Calculated properties

## rhombohedral AgRh3Fe2O8 (space group No. 160)
r2SCAN results
magnetic moment per atom: 0.0 Bohr magnetons per atom

## monoclinic Fe3CoB4 (space group No. 6), +2% uniaxial strain along [001]
r2SCAN+rVV10 results
magnetic moment per atom: 0.7 Bohr magnetons per atom

## tetragonal HfCoNiSi2 (space group No. 119), +1.5% biaxial strain in the (100) plane
PBE results
magnetic moment per atom: 0.2 Bohr magnetons per atom

## Sn2VSe6, two-dimensional (2D) nanosheet, +1.5% biaxial strain in its plane
r2SCAN results
magnetic moment per atom: 0.1 Bohr magnetons per atom

## monoclinic W7Co (space group No. 12)
r2SCAN results
remark: not the ground state
magnetic moment per atom: 0.3 Bohr magnetons per atom

## Heusler Rh2MnSn (space group No. 225)
PBEsol results
magnetic moment per atom: 1.2 Bohr magnetons per atom
experimental value: saturation moment per atom = 0.775 μB (L2_1)

## Ta5Cr3Al2C6 (space group P3m1), +3% biaxial strain in the (0001) plane
PBE results
remark: doubtful
magnetic moment per atom: 0.3 Bohr magnetons per atom

## orthorhombic MnTe (space group No. 63), -3% uniaxial strain along [010], other dimensions held
PBEsol results
magnetic moment per atom: 0.0 Bohr magnetons per atom

## cubic MgEr (space group No. 221)
PBEsol results
magnetic moment per atom: 1.2 Bohr magnetons per atom

## monoclinic CoNi2Cu (space group No. 12)
r2SCAN results
magnetic moment per atom: 0.7 Bohr magnetons per atom

## VSnTe4 (space group P-3m1)
PBE+D3(BJ) results
magnetic moment per atom: 0.2 Bohr magnetons per atom

## CoPtNi6 (space group P4/mmm)
PBE results
magnetic moment per atom: 0.7 Bohr magnetons per atom

## Co3Ag (space group Pmmm), -1.5% biaxial strain in the (001) plane
PBE results
magnetic moment per atom: 1.2 Bohr magnetons per atom

## hexagonal VTaSe4 (space group No. 187)
PBE+D3(BJ) results
magnetic moment per atom: 0.2 Bohr magnetons per atom

## tetragonal FePd3PtNi3 (space group No. 115)
PBE results
magnetic moment per atom: 0.8 Bohr magnetons per atom

## Ba2FeNbO6 (space group P4/mmm)
revPBE results
magnetic moment per atom: 0.4 Bohr magnetons per atom

## IrNi (space group P4/mmm), on the lattice of CoNi
r2SCAN results
magnetic moment per atom: 0.0 Bohr magnetons per atom

## hexagonal Fe2PI (space group No. 187)
PBE results
magnetic moment per atom: 0.9 Bohr magnetons per atom

## rhombohedral NiPt (space group No. 166)
revPBE results
magnetic moment per atom: 0.5 Bohr magnetons per atom
experimental value: NiPt (disordered, Fm-3m): saturation moment per atom = 0.25 μB (disordered, vibrating sample magnetometer)

## trigonal TaCoTi (space group No. 156), on the lattice of TaCoMo
PBE results
magnetic moment per atom: 0.2 Bohr magnetons per atom

## rhombohedral LiFe3Co2O8 (space group No. 160)
r2SCAN results
magnetic moment per atom: 0.8 Bohr magnetons per atom

## trigonal Ti2CrCN2 (space group No. 164)
PW91 results
magnetic moment per atom: 0.4 Bohr magnetons per atom

## PtNi4 (space group R-3m), +2% biaxial strain in the (0001) plane, other dimensions held
rVV10 results
magnetic moment per atom: 0.6 Bohr magnetons per atom

## trigonal Fe2Co7Ni (space group No. 156), +1.5% biaxial strain in the (0001) plane
PBE results
magnetic moment per atom: 1.7 Bohr magnetons per atom